w-BN (P63mc), -1.5% uniaxial strain along [0001]; r²SCAN; hole mass (harmonic mean over directions): 0.679 m_e; energy relative to the unstrained cell: 4.543 meV/atom; uniaxial stress, positive in tension: -16.73 GPa